First-principles data

Q: What does r2SCAN give for a neutral interstitial F atom (Fᵢ) in O₈Ti₃W in Pmm2, no. 25 (24-atom supercell, referenced to the pure elements)?
A: The defect formation energy is -3.76 eV.

Task: estimate the MS0 result for a neutral vanadium-on-W antisite in V₃W in P4/mmm, no. 123 (W-rich case, periodic cell with 32 atoms) (remark: doubtful: it includes the strain energy of another functional's geometry).
Answer: defect formation energy 0.38 eV

Q: What does r2SCAN+rVV10 give for a neutral interstitial Li atom (Liᵢ) in NbSe₅Te₃W₃ in P3m1, no. 156 (36-atom supercell, referenced to the pure elements)?
A: The defect formation energy is -0.85 eV.

Q: What does r2SCAN+D4 give for a neutral In vacancy (site 1 of 5) in In5AlAs6 in C2 (36-atom cell, from the pure elements)?
A: The defect formation energy is 3.95 eV.

Task: estimate the rev-vdW-DF2 result for a neutral S vacancy (next to 2 Ti and 1 W) in W2TiMoS8 in Pmm2 (24-atom cell, from the pure elements) (remark: doubtful: it includes the strain energy of another functional's geometry).
Answer: defect formation energy 2.38 eV

Task: estimate the HSE06 result for a neutral As-on-P antisite (As(P)) (site 2 of 3) in As₅In₈P₃ in R3m, no. 160 (48-atom supercell, referenced to the pure elements) (remark: doubtful: it includes the strain energy of another functional's geometry).
Answer: defect formation energy -0.13 eV

Q: What does PBEsol give for a neutral Sb vacancy (V(Sb)) in a sheet of ClSbTe (36-atom supercell, referenced to the pure elements)?
A: The defect formation energy is 2.29 eV.

Q: What does rVV10 give for a neutral Pt self-interstitial (Ptᵢ) in PtSeTe in P3m1, no. 156 (45-atom supercell, referenced to the pure elements)?
A: The defect formation energy is 1.10 eV.

Task: estimate the HSE06 result for a neutral Ti-on-Al antisite (Ti(Al)) (next to 2 Co and 6 Ni) in Al₄CoNi₄Ti in P1, no. 1 (30-atom supercell, referenced to the pure elements) (remark: doubtful: it includes the strain energy of another functional's geometry).
Answer: defect formation energy 0.48 eV

Task: estimate the HSE06 result for a neutral Cu vacancy (V(Cu)) in CuGa₂Sc₂ in C2/m, no. 12 (30-atom supercell, referenced to the pure elements) (remark: doubtful: it includes the strain energy of another functional's geometry).
Answer: defect formation energy 1.53 eV

Task: estimate the PBEsol result for a neutral Ga-on-Rh antisite (Ga(Rh)) (5-fold site) in CuGa₄Rh₃Sr₂ in P4̄m2, no. 115 (30-atom supercell, referenced to the pure elements).
Answer: defect formation energy 0.65 eV

Q: What does HSE06 give for a neutral As-on-Mo antisite (As(Mo)) (site 3 of 3) in As₂Mo₃P₆W in Cm, no. 8 (36-atom supercell, referenced to the pure elements) (remark: doubtful: it includes the strain energy of another functional's geometry)?
A: The defect formation energy is 4.09 eV.

Task: estimate the PBEsol result for a neutral Si-on-Ge antisite (Si(Ge)) in Ge₄N₈SiSn in I4̄, no. 82 (28-atom supercell, referenced to the pure elements).
Answer: defect formation energy -2.32 eV

Task: estimate the MACE-MPA-0 (machine-learned potential) result for a neutral P-on-Ir antisite (P(Ir)) in IrPTe in P2₁3, no. 198 (24-atom supercell, referenced to the pure elements).
Answer: defect formation energy 2.33 eV

Task: estimate the MACE-MPA-0 (machine-learned potential) result for a neutral Ir-on-Yb antisite (Ir(Yb)) in C15 Ir₂Yb (Ir-rich case, periodic cell with 24 atoms).
Answer: defect formation energy 2.04 eV

Q: What does SevenNet-l3i5 (machine-learned potential) give for a neutral N vacancy in La2NiN2 in I4/mmm (25-atom cell, from the pure elements)?
A: The defect formation energy is 2.78 eV.

Task: estimate the rev-vdW-DF2 result for a neutral interstitial H atom (Hᵢ) in AgCu₂Pd₃ in P4/mmm, no. 123 (24-atom supercell, referenced to the pure elements) (remark: doubtful: it includes the strain energy of another functional's geometry).
Answer: defect formation energy 0.03 eV

Q: What does MACE-MPA-0 (machine-learned potential) give for a neutral Sb-on-Os antisite (Sb(Os)) in filled skutterudite BaOs₄Sb₁₂ (34-atom supercell, referenced to the pure elements)?
A: The defect formation energy is 1.41 eV.

Q: What does HSE06 give for a neutral Fe-on-Ni antisite (Fe(Ni)) (site 4 of 4) in Co₅Fe₄Ni₇ in P2/m, no. 10 (32-atom supercell, referenced to the pure elements) (remark: doubtful: it includes the strain energy of another functional's geometry)?
A: The defect formation energy is 0.52 eV.

Task: estimate the r2SCAN result for a neutral In-on-Mg antisite in Mg2In3 in R-3m (35-atom cell, In-rich).
Answer: defect formation energy 0.07 eV

Q: What does SevenNet-l3i5 (machine-learned potential) give for a neutral Zn vacancy (V(Zn)) (next to 5 Ni, 8 Zn and 1 Zr) in Ni₅Zn₇Zr in C2, no. 5 (26-atom supercell, referenced to the pure elements)?
A: The defect formation energy is 1.36 eV.

Task: estimate the HSE06 result for a neutral O vacancy (V(O)) (site 1 of 2) in Ba₂Fe₃LaO₉ in P3̄m1, no. 164 (45-atom supercell, referenced to the pure elements) (remark: doubtful: it includes the strain energy of another functional's geometry).
Answer: defect formation energy 0.10 eV

Task: estimate the HSE06 result for a neutral In vacancy (V(In)) (site 4 of 5) in AgIn₅Ni₂Pd₂ in P3m1, no. 156 (30-atom supercell, referenced to the pure elements) (remark: doubtful: it includes the strain energy of another functional's geometry).
Answer: defect formation energy 2.06 eV

Task: estimate the r2SCAN+SOC result for a neutral Mg-on-Zn antisite (Mg(Zn)) in MgPd₂Zn in I4/mmm, no. 139 (32-atom supercell, referenced to the pure elements) (remark: doubtful: it includes the strain energy of another functional's geometry).
Answer: defect formation energy -0.16 eV